Simulation summary

When Ni6Ga2B [Fm-3m] is calculated with r2SCAN meta-GGA, the shear modulus is 58.1 GPa, the Young's modulus is 159 GPa, the Poisson ratio is 0.37, the density is 8.64 g/cm³, the hydrostatic bulk modulus is 202 GPa and the universal anisotropy index is 0.00.
We ran r2SCAN meta-GGA on CaYCu2 [Amm2] and found that its electrons per atom (filled shells, Y 4d) is 2.2, its band centre from the Fermi level (filled shells, Y 4d) is -1.82 eV, its electrons per atom (filled shells, Cu 3d) is 9.8 and its band centre from the Fermi level (filled shells, Cu 3d) is -3.25 eV.
We ran r2SCAN meta-GGA on Ca4ScZn5 [P4/mmm] and found that its permittivity at 633 nm (ε1) is -2.4 and its permittivity at 633 nm (ε2) is 7.6.
We ran r2SCAN meta-GGA on MoFe4Cu [F-43m] and found that its field gradient Vzz (Mo) is 0.00 ×10²¹ V/m², its field gradient Vzz (Fe) is -8.55 ×10²¹ V/m², its field gradient's asymmetry (Fe) is 0.00 and its field gradient Vzz (Cu) is 0.00 ×10²¹ V/m².
We ran r2SCAN meta-GGA on EuAlH5 [P2_12_12_1] and found that its magnetisation is 1.17 T.
When ScPSe3 [R-3] is calculated with r2SCAN+rVV10, the plasma frequency is 2.04 eV, the rms Fermi velocity is 3.03 ×10⁵ m/s, the resistivity times mean free path is 40.2 ×10⁻¹⁶ Ω m², the lowest plasma frequency is 0.69 eV, the highest plasma frequency is 2.46 eV and the resistivity times mean free path along best axis is 28.9 ×10⁻¹⁶ Ω m².
We ran r2SCAN meta-GGA on Sc5NiGa4 [P4/mmm] and found that its unscreened plasma energy of free electrons is 3.38 eV, its least unscreened plasma energy over polarisations is 2.84 eV, its lowest plasmon is 14.16 eV, its sunlight absorbed by an opaque piece is 43 %, its daylight through a 10 nm film is 22 % and its width of hyperbolic range is 0.00 eV.
We ran r2SCAN meta-GGA on SrNiPtAl5 [Imm2] and found that its field gradient Vzz (Sr) is 7.08 ×10²¹ V/m², its field gradient's asymmetry (Sr) is 0.22, its quadrupole coupling size (Sr) is 52.2 MHz, its highest NQR line (Sr) is 8.67 MHz, its field gradient Vzz (Ni) is 1.21 ×10²¹ V/m² and its field gradient's asymmetry (Ni) is 0.86.
When C3H7N2NaO5 [P212121] is calculated with r2SCAN+rVV10, the mean Bader charge (Na) is 0.91 e, the mean Bader charge (C) is 0.68 e, the mean Bader charge (O) is -0.87 e, the mean Bader charge (N) is -0.15 e and the mean Bader charge (H) is 0.25 e.
When ordered Pd2Ge0.5Si0.5 [Pnma] is calculated with r2SCAN meta-GGA, the plasma frequency is 3.60 eV, the rms Fermi velocity is 6.18 ×10⁵ m/s, the resistivity times mean free path is 24.7 ×10⁻¹⁶ Ω m², the lowest plasma frequency is 3.55 eV, the highest plasma frequency is 3.68 eV and the resistivity times mean free path along best axis is 23.3 ×10⁻¹⁶ Ω m².
We ran r2SCAN+U on Ta2WO6 [P4_2/mnm] and found that its magnetic moment is 0.00 μB/atom.
We ran r2SCAN meta-GGA on Y2In3 [Fdd2] and found that its states at the Fermi level per eV per atom of its element (Y 4d) is 1.10, its states at the Fermi level per eV per atom of its element (In 5s) is 0.037 and its states at the Fermi level per eV per atom of its element (In 5p) is 0.30.
When CaPr2B10O19 [C2] is calculated with r2SCAN meta-GGA, the mean Bader charge (Ca) is 1.66 e, the mean Bader charge (Pr) is 2.35 e, the mean Bader charge (B) is 2.43 e and the mean Bader charge (O) is -1.61 e.
When YAsS3 [Ama2] is calculated with r2SCAN+rVV10, the field gradient Vzz (Y) is -5.37 ×10²¹ V/m², the field gradient's asymmetry (Y) is 0.70, the field gradient Vzz (As) is -15.3 ×10²¹ V/m², the field gradient's asymmetry (As) is 0.03, the quadrupole coupling size (As) is 115 MHz and the highest NQR line (As) is 57.6 MHz.
When CaAl2Si2-type BaCd2As2 is calculated with r2SCAN+rVV10, the mean Bader basin volume (Ba) is 27.3 Å³, the mean Bader basin volume (Cd) is 22.5 Å³ and the mean Bader basin volume (As) is 31.9 Å³.
We ran r2SCAN+U+rVV10 on KSn2VF8 [P-1] and found that its sizes of spin moments (with spin-orbit coupling, V) is 1.51 μB and its net spin moment (with spin-orbit coupling) is 2.00 μB per formula unit.
We ran r2SCAN meta-GGA on V3Ru [Immm] and found that its interband ε2 (0.5 eV) is 66, its interband ε2 (0.75 eV) is 51, its interband ε2 (1 eV) is 45, its interband ε2 (1.25 eV) is 40, its interband ε2 (1.5 eV) is 39 and its interband ε2 (2 eV) is 34.
When RbMnCrF6 [P312] is calculated with r2SCAN+U shifted to the HSE06 gap, the onset of direct absorption at 1 per μm is 5.07 eV, the calculated onset above band gap is 0.03 eV, the onset of direct absorption at 10 per μm is 5.20 eV, the direct absorption at 589 nm is 0.00 per μm and the efficiency of an ideal solar cell 0.5 μm thick by direct absorption is 0.0 %.
When VS2 [Fmm2] is calculated with r2SCAN+rVV10, the magnetic moment is 0.00 μB/atom.
We ran r2SCAN meta-GGA on ordered TiGe0.5Si0.5 [P2_1/m] (remark: metallic, and in good metals electrons carry most of the heat) and found that its electronic thermal conductivity by Wiedemann Franz at 300 K is 27 W/(m K), its bulk over shear modulus is 1.59, its longitudinal sound speed is 7.09 km/s, its transverse sound speed is 4.15 km/s, its mean sound speed is 4.60 km/s, its Debye temperature is 552 K and its minimum lattice thermal conductivity is 1.4 W/(m K).
We ran r2SCAN+U on Lu2PuO6 [Immm] and found that its electrons per atom (filled shells, Pu 5f) is 4.6, its band centre from the valence band top (filled shells, Pu 5f) is -2.11 eV, its electrons per atom (filled shells, O 2p) is 4.7 and its band centre from the valence band top (filled shells, O 2p) is -2.67 eV.
When Co3RhPt12 [P4/mmm] is calculated with r2SCAN meta-GGA, the formation energy is -0.10 eV/atom.
When Y3AgGa3 [C2/m] is calculated with r2SCAN meta-GGA, the colour CIELAB (L*) is 74, the colour CIELAB (a*) is 1, the colour CIELAB (b*) is 9 and the colour CIELAB (C*) is 9.
We ran r2SCAN meta-GGA on La2Ni2SbAs [P-6m2] and found that its plasma frequency is 2.49 eV, its rms Fermi velocity is 3.82 ×10⁵ m/s, its resistivity times mean free path is 32.1 ×10⁻¹⁶ Ω m², its lowest plasma frequency is 1.42 eV, its highest plasma frequency is 2.88 eV and its resistivity times mean free path along best axis is 24.9 ×10⁻¹⁶ Ω m².
When the 119Sn Mössbauer spectrum of Sr2Cu4SnGe3 [P-4m2] is calculated with r2SCAN meta-GGA, the isomer shift against CaSnO3 or SnO2 (Sn) is 1.99 mm/s, the quadrupole splitting (Sn) is 1.52 mm/s, the field gradient Vzz (Sn) is -18.4 ×10²¹ V/m² and the field gradient's asymmetry (Sn) is 0.00.
When Gd3Pd7P4 [C2/m] is calculated with r2SCAN meta-GGA, the elastic constant (C44) is 64.4 GPa, the elastic constant (C55) is 50.1 GPa, the elastic constant (C66) is 60.8 GPa, the elastic constant (C15) is -6.4 GPa, the elastic constant (C25) is -3.2 GPa and the elastic constant (C35) is 5.9 GPa.
When NiVTe2 [Pmna] is calculated with r2SCAN+rVV10, the electrons per atom (filled shells, Ni 3d) is 8.9, the band centre from the Fermi level (filled shells, Ni 3d) is -2.23 eV, the electrons per atom (filled shells, V 3d) is 3.9, the band centre from the Fermi level (filled shells, V 3d) is -1.84 eV, the electrons per atom (filled shells, Te 5s) is 1.8 and the band centre from the Fermi level (filled shells, Te 5s) is -11.78 eV.
When ordered CsGaTe0.5S1.5 [Cm] is calculated with r2SCAN+rVV10, the electron effective mass is 0.87 m_e.
When PbUSiO6·H2O [P2_1/c] is calculated with r2SCAN meta-GGA, the hole mass (at 16° from [101]) is 2.0 m_e, the hole mass (along b) is 3.1 m_e and the hole mass (at 21° from [10−1]) is 20 m_e.
When LiHgPdF6 [P4_2nm] is calculated with r2SCAN meta-GGA, the other spins edge below the valence band top is 0.80 eV and the other spins edge above the conduction band bottom is 0.52 eV.
When MgSO4·5H2O [P-1] is calculated with r2SCAN+rVV10, the electron mass (at 9° from [110]) is 0.51 m_e, the electron mass (at 19° from [1−10]) is 0.53 m_e and the electron mass (at 20° from the normal to the ab plane) is 0.54 m_e.
We ran r2SCAN meta-GGA on La5MgZn4 [P4/mmm] and found that its absorption of a small sphere in water (400 to 700 nm) is 19 μm²/μm³ and its absorption of a small sphere in water (700 to 1350 nm) is 4.8 μm²/μm³.